DFT results

Calculations on InYTe2 (R-3m, No. 166) (carriers: both) with HSE yield an electron mass in HSE06, in the lightest direction of 0.37 mₑ, an electron mass in HSE06, in the heaviest direction of 2.52 mₑ, an assured density-of-states mass of the electrons in HSE06 of 2.22 mₑ, a complexity factor of the electrons in HSE06 of 8.8, an assured complexity factor of the electrons in HSE06 of 8.8 and a least vertical distance from the electrons' band to the next, near its edge, in HSE06 of 0.47 eV. With HSE, we obtain for BaSi4O9 (Ama2) (carriers: electrons) an electron mass in HSE06, in the lightest direction of 0.49 mₑ, an electron mass in HSE06, in the heaviest direction of 0.51 mₑ, an assured density-of-states mass of the electrons in HSE06 of 0.49 mₑ, a complexity factor of the electrons in HSE06 of 1, an assured complexity factor of the electrons in HSE06 of 1 and a least vertical distance from the electrons' band to the next, near its edge, in HSE06 of 1.13 eV. With HSE, we obtain for Ga2CdMg2BaGe2O10F2 (C2, No. 5) (carriers: electrons) an electron mass in HSE06, in the lightest direction of 0.39 mₑ, an electron mass in HSE06, in the heaviest direction of 0.43 mₑ, an assured density-of-states mass of the electrons in HSE06 of 0.40 mₑ, a complexity factor of the electrons in HSE06 of 1, an assured complexity factor of the electrons in HSE06 of 1 and a least vertical distance from the electrons' band to the next, near its edge, in HSE06 of 1.51 eV. Calculations on BeSi4O9 (P-1, No. 2) (carriers: electrons) with HSE yield an electron mass in HSE06, in the lightest direction of 0.53 mₑ, an electron mass in HSE06, in the heaviest direction of 0.56 mₑ, an assured density-of-states mass of the electrons in HSE06 of 0.54 mₑ, a complexity factor of the electrons in HSE06 of 1, an assured complexity factor of the electrons in HSE06 of 1 and a least vertical distance from the electrons' band to the next, near its edge, in HSE06 of 1.6 eV. Calculations on CaScAl3O7 (P-1) (carriers: electrons) with HSE yield an electron mass in HSE06, in the lightest direction of 0.46 mₑ, an electron mass in HSE06, in the heaviest direction of 0.53 mₑ, an assured density-of-states mass of the electrons in HSE06 of 0.48 mₑ, a complexity factor of the electrons in HSE06 of 1, an assured complexity factor of the electrons in HSE06 of 1 and a least vertical distance from the electrons' band to the next, near its edge, in HSE06 of 1.16 eV. Calculations on Ba2(SO4)2·H2O (P3121, No. 152) (carriers: electrons) with HSE yield an electron mass in HSE06, in the lightest direction of 0.60 mₑ, an electron mass in HSE06, in the heaviest direction of 0.61 mₑ, an assured density-of-states mass of the electrons in HSE06 of 0.59 mₑ, a complexity factor of the electrons in HSE06 of 1, an assured complexity factor of the electrons in HSE06 of 1 and a least vertical distance from the electrons' band to the next, near its edge, in HSE06 of 0.48 eV. Calculations on Si(SO4)2 (P21/c) (carriers: electrons) with HSE yield an electron mass in HSE06, in the lightest direction of 0.48 mₑ, an electron mass in HSE06, in the heaviest direction of 0.95 mₑ, an assured density-of-states mass of the electrons in HSE06 of 0.60 mₑ, a complexity factor of the electrons in HSE06 of 1, an assured complexity factor of the electrons in HSE06 of 1 and a least vertical distance from the electrons' band to the next, near its edge, in HSE06 of 1.45 eV. Calculations on GaInCd2Ge2N6 (P1, No. 1) (carriers: electrons) with HSE yield an electron mass in HSE06, in the lightest direction of 0.17 mₑ, an electron mass in HSE06, in the heaviest direction of 0.18 mₑ, an assured density-of-states mass of the electrons in HSE06 of 0.17 mₑ, a complexity factor of the electrons in HSE06 of 1, an assured complexity factor of the electrons in HSE06 of 1 and a least vertical distance from the electrons' band to the next, near its edge, in HSE06 of 2.63 eV. With HSE, we obtain for celestine (SrSO4) (carriers: electrons) an electron mass in HSE06, in the lightest direction of 0.47 mₑ, an electron mass in HSE06, in the heaviest direction of 0.51 mₑ, an assured density-of-states mass of the electrons in HSE06 of 0.48 mₑ, a complexity factor of the electrons in HSE06 of 1, an assured complexity factor of the electrons in HSE06 of 1 and a least vertical distance from the electrons' band to the next, near its edge, in HSE06 of 0.98 eV. Calculations on Si2O3Cl2 (R-3, No. 148) (carriers: electrons) with HSE yield an electron mass in HSE06, in the lightest direction of 0.47 mₑ, an electron mass in HSE06, in the heaviest direction of 0.54 mₑ, an assured density-of-states mass of the electrons in HSE06 of 0.51 mₑ, a complexity factor of the electrons in HSE06 of 1, an assured complexity factor of the electrons in HSE06 of 1 and a least vertical distance from the electrons' band to the next, near its edge, in HSE06 of 1.03 eV. Calculations on Al4MgO7 (C2/c, No. 15) (carriers: electrons) with HSE yield an electron mass in HSE06, in the lightest direction of 0.41 mₑ, an electron mass in HSE06, in the heaviest direction of 0.42 mₑ, an assured density-of-states mass of the electrons in HSE06 of 0.41 mₑ, a complexity factor of the electrons in HSE06 of 1, an assured complexity factor of the electrons in HSE06 of 1 and a least vertical distance from the electrons' band to the next, near its edge, in HSE06, up to 5 eV of 3.23 eV. With HSE, we obtain for In4(P2O7)3 (C2) (carriers: electrons) an electron mass in HSE06, in the lightest direction of 0.46 mₑ, an electron mass in HSE06, in the heaviest direction of 0.52 mₑ, an assured density-of-states mass of the electrons in HSE06 of 0.48 mₑ, a complexity factor of the electrons in HSE06 of 1, an assured complexity factor of the electrons in HSE06 of 1 and a least vertical distance from the electrons' band to the next, near its edge, in HSE06 of 1.39 eV. Calculations on Al2Ga4O9 (C2/m, No. 12) (carriers: electrons) with HSE yield an electron mass in HSE06, in the lightest direction of 0.32 mₑ, an electron mass in HSE06, in the heaviest direction of 0.52 mₑ, an assured density-of-states mass of the electrons in HSE06 of 0.36 mₑ, a complexity factor of the electrons in HSE06 of 1, an assured complexity factor of the electrons in HSE06 of 1 and a least vertical distance from the electrons' band to the next, near its edge, in HSE06 of 0.77 eV. With HSE, we obtain for InAlO3 (P63/mmc) (carriers: electrons) an electron mass in HSE06, in the lightest direction of 0.30 mₑ, an electron mass in HSE06, in the heaviest direction of 0.32 mₑ, an assured density-of-states mass of the electrons in HSE06 of 0.30 mₑ, a complexity factor of the electrons in HSE06 of 1, an assured complexity factor of the electrons in HSE06 of 1 and a least vertical distance from the electrons' band to the next, near its edge, in HSE06 of 1.47 eV. With HSE, we obtain for YLu3O6 (Ia-3, No. 206) (carriers: electrons) an electron mass in HSE06, in the lightest direction of 0.46 mₑ, an electron mass in HSE06, in the heaviest direction of 0.46 mₑ, an assured density-of-states mass of the electrons in HSE06 of 0.45 mₑ, a complexity factor of the electrons in HSE06 of 1, an assured complexity factor of the electrons in HSE06 of 1 and a least vertical distance from the electrons' band to the next, near its edge, in HSE06 of 0.83 eV. With HSE, we obtain for Mg4Sb2O9 (P-3c1, No. 165) (carriers: electrons) an electron mass in HSE06, in the lightest direction of 0.38 mₑ, an electron mass in HSE06, in the heaviest direction of 0.38 mₑ, an assured density-of-states mass of the electrons in HSE06 of 0.37 mₑ, a complexity factor of the electrons in HSE06 of 1, an assured complexity factor of the electrons in HSE06 of 1 and a least vertical distance from the electrons' band to the next, near its edge, in HSE06 of 0.82 eV. With HSE, we obtain for HfTe3O8 (Ia-3, No. 206) (carriers: electrons) an electron mass in HSE06, in the lightest direction of 1.05 mₑ, an electron mass in HSE06, in the heaviest direction of 1.05 mₑ, an assured density-of-states mass of the electrons in HSE06 of 0.90 mₑ, a complexity factor of the electrons in HSE06 of 0.8, an assured complexity factor of the electrons in HSE06 of 0.8 and a least vertical distance from the electrons' band to the next, near its edge, in HSE06 of 0.10 eV. With HSE, we obtain for YAsO4 (P21/c) (carriers: electrons) an electron mass in HSE06, in the lightest direction of 0.45 mₑ, an electron mass in HSE06, in the heaviest direction of 0.51 mₑ, an assured density-of-states mass of the electrons in HSE06 of 0.47 mₑ, a complexity factor of the electrons in HSE06 of 1, an assured complexity factor of the electrons in HSE06 of 1 and a least vertical distance from the electrons' band to the next, near its edge, in HSE06 of 0.93 eV.